First-principles data

Formula; Space group; Method; Average electron effective mass [m_e]; measured
rhombohedral SrSiN2; R-3m; r2SCAN; 0.42; -
monoclinic As2Te3; -; r2SCAN+D4; 0.19; electron mass = 0.36 m_e (300 K)
rhombohedral AlSiTe; R-3m; HSE06 with spin-orbit coupling where it matters; 0.70; -
andalusite (Al2SiO5); -; r2SCAN; 0.47; -
tetragonal thallium indium sulfide TlInS2; I-42d; r2SCAN; 0.96; -
orthorhombic TlOCl; Pmmn; r2SCAN+rVV10; 0.28; -
orthorhombic Bi2O2S; Pnnm; r2SCAN+rVV10; 0.22; -
Li4FeSb2; Pma2; r2SCAN; 2.15; -
CsSn2Br5; I4/mcm; r2SCAN+rVV10; 0.43; -
hexagonal rubidium silver telluride RbAgTe; P63/mmc; r2SCAN+rVV10; 0.12; -
double perovskite La2FeCrO6; R-3; r2SCAN+U; 4.42; -
NaAg3O2; Ibam; r2SCAN; 1.05; -